According to r2SCAN-D4/SMD//B3LYP-D4 with no outer waters, the aqueous conversion of [Cu(C4H4O4)(H2O)5] (octahedral, doublet, ligand bound by 1 carboxyl O) to [Cu(C4H4O4)(H2O)2] (square planar, doublet, ligand bound by 2 carboxyl O) (balanced by liquid water; ligand, in any protonation state: succinate) (remark: not checked against measurements) has a change in standard Gibbs free energy at 25 °C of -1.9 kJ/mol. At the LAK ΔSCF on r2SCAN geometries level, an In atom (with a share of the trapped electrons; neighbours O at 2.08, 2.09 and 2.18 Å; nearest metal Ga at 2.60 Å; 2.91 Å from the defect) at interstitial H (charge -1; as a hydroxyl; nearest metals Zn at 2.3 Å, In at 2.6 Å, Zn at 2.9 Å, In at 2.9 Å and Ga at 2.9 Å) in reduced-density amorphous InGaZnO₄ (ρ = 5.53 g cm⁻³) (remark: not checked against measurements; a learned potential made the glass; metals trap two of the electrons, and in HSE06 such forms are almost never as stable as charge +1; without the cell's charged background, about 0.2 eV higher per unit of positive charge) shows an indium 3d core-level binding energy minus its mean value in the film without defects of -0.29 eV. According to r²SCAN, an N atom (bonded to 1 N at 1.35 Å and 3 Ti at 2.01 to 2.06 Å; 2.7 Å from the defect's centre; in the electrode's outer plane) at interstitial O (2.4 Å into the electrode from the electrode's outer plane) in a stack of O-enriched TiN(001)/monoclinic ZrO₂(010)/TiN(001) heterostructure (O excess of 5.5 nm⁻²) (remark: one small model of the interface; includes a wider rearrangement of the stack; atoms move off their sites) has a q_Bader(N) in the ground state of -0.91 e. According to HSE, a Zn-site vacancy (V(Zn)) in OZn (q = +1, S = 3/2, approximately C_3v symmetry) has a total spin population on the O atoms of 2.94 electrons and a total spin population on the Zn atoms of 0.06 electrons. According to transition-state theory with Eckart tunneling on PBE0-D3(BJ)//ωB97X-D3(BJ), the gas-phase reaction CoCp(CO)2 + SiH(NH2)3 → CoH(CO)2 + Si(NH2)3(cyclo[CHCHCHCHCH]) (second reactant: a molecular model of a hydride on nitride; surface modeled: silicon nitride) (remark: not checked against measurements; another of the model's groups binds in the highest saddle, which may lie too low; needs a change of spin, so may be far slower) has a triplet-channel log₁₀[k∞(100 °C)/(cm³ molecule⁻¹ s⁻¹)] of -32.5, a triplet-channel log₁₀[k∞(200 °C)/(cm³ molecule⁻¹ s⁻¹)] of -28.0, a triplet-channel log₁₀[k∞(300 °C)/(cm³ molecule⁻¹ s⁻¹)] of -25.7 and a triplet-channel log₁₀[k∞(400 °C)/(cm³ molecule⁻¹ s⁻¹)] of -24.1. At the HSE06 on r2SCAN geometries level, an O atom (bonded to 1 In, 2 Ga and 1 Zn; 3.68 Å from the defect) at interstitial H (charge +1; as a hydroxyl; nearest metals Ga at 2.3 Å, Zn at 2.7 Å, In at 2.7 Å, Ga at 2.9 Å and In at 2.9 Å) in amorphous In-Ga-Zn oxide (In:Ga:Zn = 1:3:2) (remark: such values missed their lab check; a learned potential made the glass) shows a C_Q (e²qQ/h) of ¹⁷O of -3.35 MHz. At the r²SCAN level, C bound to the Au vacancy in Al₂Au (Fm-3m) (C coordinated by 6 Al) shows an energy quantum of the softest of the three localised carbon vibrations with the host held fixed of 23 meV, a ħω_2 of C in the frozen host (ω1 ≤ ω2 ≤ ω3) of 33 meV and an energy of the highest of the three local vibrational modes of C in a frozen host lattice of 36 meV. At the r2SCAN with semicore states level, an O atom (bonded to 1 In and 3 Zn at 1.97 to 2.18 Å) in In-Ga-Zn oxide (amorphous, 5:1:3 metal atomic ratio) (melt-quench model no. 3, without defects) (remark: such values missed their lab check; a learned potential made the glass) shows a C_Q (e²qQ/h) of ¹⁷O of -4.21 MHz. At the DD-PBE0 level, N on O's site in amorphous In-Zn oxide (In:Zn = 1:3) (at an O site originally bonded to Zn at 1.95 Å, Zn at 1.99 Å, Zn at 2.04 Å, In at 2.08 Å, Fermi level at the conduction band minimum, against ½N2 and ½O2) (remark: a learned potential made the glass; not checked against measurements, and a related check on crystals missed; one site in one model; may include the glass's own relaxation) shows a charged-state formation energy (q = +1) of 5.40 eV and a charged-state formation energy (q = -1) of 3.75 eV. At the r2SCAN+SOC level, Cu₄Lu₃Si₄ (Immm) (r2SCAN-relaxed structure, a < b < c) shows a ρλ along the a axis at constant λ of 19.9 ×10⁻¹⁶ Ω m², a ρ₀λ product along b (constant mean free path approximation) of 28.5 ×10⁻¹⁶ Ω m², a (ρ₀λ)_c, constant mean free path of 46.2 ×10⁻¹⁶ Ω m² and a resistivity scaling figure of merit ρλ (constant-λ approximation, from orientation-averaged σ) of 28.0 ×10⁻¹⁶ Ω m². According to r2SCAN-D4/SMD//B3LYP-D4, the cleavage of the B–O bond of [B(OH)F₂-OSiH₃]⁻ (a cluster model for borosilicate glass) by OH⁻ in water (microsolvated by 3 additional H2O, c(etchant) = 1 mol/L, dissociative path) (remark: this method missed its lab check; continuum solvation is poor at so high a charge) has a Gibbs free energy of association of the separated reactants into the reactant complex at 25 °C of 25.2 kJ/mol, a Gibbs energy of the first transition state relative to the separated reactants (B-O breaks, 25 °C) of 79.8 kJ/mol, a ΔG(intermediate) vs. separated reactants (bond broken, site left vacant, 25 °C) of 63.5 kJ/mol, a relative Gibbs energy of TS2 (B-O formation and H transfer, 25 °C, separated reactants = 0) of 80.7 kJ/mol and a Gibbs free energy change from the separated reactants to the product complex at 25 °C of 3.3 kJ/mol. At the HSE level, F on O's site in a stack of amorphous HfO₂ between TiN(111) electrodes with 5.2 more O per nm² (at interface 1, 1.9 Å away from the last atomic plane of the electrode, bonded to 1×Hf and 3×Ti, 8.6×10¹³ cm⁻²) (remark: one site in one model; the defect moves or rebonds away from this site; includes a wider rearrangement of the stack; run without spin; not checked against measurements) shows a defect formation energy at the electrode Fermi level, referenced to F₂ and O₂ molecules of -1.35 eV.